Computed values

1. YWN3 in R3c, No. 161, neutral W_Y defect, 40-atom cell: DFT (r2SCAN) average outward movement of the atoms coordinating the defect site -0.228 Å, max. displacement of host atoms 0.515 Å
2. GaTe in R-3m, No. 166, 2D sheet, 2 layers: DFT (LDA) CBM depth below vacuum 4.3 eV
3. Ba2ZnAl in R3m, Ga substituting for Al, 1 in 7: r2SCAN+D3(BJ)-ATM density of states N(E) averaged over approximately E_F ± 0.4 eV 0.960 states/eV per atom
4. Ba2HgIn in Immm, No. 71: DFT-PBEsol density of states N(E) averaged over approximately E_F ± 0.4 eV 0.712 states/eV per atom, Voigt–Reuss–Hill shear modulus 15.99 GPa, polycrystalline Young's modulus (Hill) 40.12 GPa, isotropic Poisson ratio (VRH) 0.255, v_L (polycrystal) 2.649 km s⁻¹, transverse wave speed c_T in a polycrystalline solid 1.520 km s⁻¹
5. Sc6TeO12 in R-3, No. 148: DFT (r2SCAN) ΔE_f -3.3 eV per atom
6. RuNi3Cu2(11-20) in P3m1, No. 156, 5.1 Å film: HISS (remark: doubtful: it includes the strain energy of another functional's geometry) surface energy 1.6 J/m^2
7. ScZrPtPd, (110) film, about 9 Å thick, with Ag for the outermost Pd: rVV10 calculated energy band gap 0.0 eV
8. HgPbSSe in P2/m, No. 10: DFT-PBEsol average nearest-neighbor distance around Hg (CN = 6) 3.760 Å
9. TiMnRuSi in F-43m, No. 216, Ga_Si defect, 1 in 8: DFT-PBEsol length of lattice vector a 5.853 Å, avg. dopant–NN distance (8 neighbors) 2.568 Å, atomic volume change ΔΩ/Ω_0 0.817 %
10. HgP2 in P-3m1, No. 164: TASK density of states N(E) averaged over approximately E_F ± 0.4 eV 0.005 states/eV per atom
11. CaSc4Zn5(110) in P4/mmm, No. 123, 7.1 Å film: DFT (LDA) density of states N(E) averaged over approximately E_F ± 0.2 eV 1.001 states/eV per atom
12. Fe8N in I4/mmm: DFT-PBEsol density of states N(E) averaged over approximately E_F ± 0.2 eV 0.801 states/eV per atom, spin polarization ratio near the Fermi energy -13.62 %, highest spin magnetic moment among all atomic sites 2.784 μB; vs measured: ordered moment 2.8 μB (α'', powder, for Fe, 298 K, average over Fe sites, approximate, neutron diffraction)
13. MgScSe2 in R3m, No. 160: hybrid DFT (HSE06) density of states N(E) averaged over approximately E_F ± 0.4 eV 0.438 states/eV per atom
14. Mg2CdZnSe4(010) in Cm, No. 8, 4.2 Å film: DFT (LDA) calculated energy band gap 2.8 eV
15. NiCu(10-10) in P6_3/mmc, No. 194, 8.6 Å film: DFT (r2SCAN) total magnetic moment per atom 0.2 μ_B/atom
16. W4Mo3(11-20) in R3m, No. 160, 6.7 Å film: hybrid DFT (HSE06) (remark: doubtful: it includes the strain energy of another functional's geometry) surface energy 3.7 J/m^2
17. La3RhSe2 in I4/mmm, No. 139: DFT-PBEsol density of states N(E) averaged over approximately E_F ± 0.2 eV 0.782 states/eV per atom, Voigt–Reuss–Hill shear modulus 31.31 GPa, polycrystalline Young's modulus (Hill) 82.00 GPa, C11 96.34 GPa, C12 68.56 GPa, C13 39.13 GPa
18. ZrV2SnSe8 in P2/m, No. 10: HSEsol highest spin magnetic moment among all atomic sites 1.779 μB
19. MgZrPd in P31m, neutral B interstitial, 27-atom cell: rev-vdW-DF2 (remark: doubtful: the average over energy may be far from the value at the Fermi level itself, and can even change the other way) density of states N(E) averaged over approximately E_F ± 0.4 eV 0.755 states/eV per atom
20. VWAl(11-20) in P3m1, No. 156, 6.5 Å film: DFT-PBEsol surface energy 2.7 J/m^2
21. Y2GaTe(001) in Cmcm, No. 63, 10.3 Å film: r2SCAN+SOC electron work function 3.0 eV
22. Mo3Ge4Si2 in C2/m, No. 12, As_Ge defect (next to 3 Ge, 5 Mo and 2 Si), 1 in 12: hybrid DFT (HSE06) density of states N(E) averaged over approximately E_F ± 0.4 eV 0.143 states/eV per atom
23. Sc4Pt3Ga(11-20) in R-3m, No. 166, 4.6 Å film: DFT (r2SCAN) density of states N(E) averaged over approximately E_F ± 0.2 eV 0.734 states/eV per atom
24. HfZr3CN3(110) in P4mm, No. 99, 4.6 Å film: DFT-PBEsol electron work function 2.5 eV
25. Mg2ZnO3 in Cmc2_1, No. 36: SCAN (remark: doubtful: it includes the strain energy of another functional's geometry) ΔE_f -2.5 eV per atom
26. V5Ru2Fe(100) in I4/mmm, No. 139, 10.3 Å film: hybrid DFT (HSE06) density of states N(E) averaged over approximately E_F ± 0.2 eV 0.522 states/eV per atom
27. CsCl-type TmCd: DFT-PBEsol total magnetic moment per atom 0.6 μ_B/atom
28. Y2Ni4CuAs3 in P-4m2, No. 115, neutral Vac_Ni defect (site 2 of 3), 30-atom cell: HISS density of states N(E) averaged over approximately E_F ± 0.4 eV 0.294 states/eV per atom
29. BiFeAl2O6 in R3, No. 146: optB88-vdW (remark: not the ground state) highest spin magnetic moment among all atomic sites 4.005 μB
30. GaAl4P2As3 in I-4m2: DFT (r2SCAN) ΔE_f -0.6 eV per atom
31. Ta3MoZn8 in P3m1, No. 156, Ga_Zn defect (site 1 of 4), 1 in 24: hybrid DFT (HSE06) density of states N(E) averaged over approximately E_F ± 0.4 eV 0.270 states/eV per atom
32. Ca4Cu3Al in Pmm2, No. 25, Li_Cu defect (site 1 of 3), 1 in 12: r2SCAN+SOC (remark: doubtful: it includes the strain energy of another functional's geometry) ΔE_sub 0.4 eV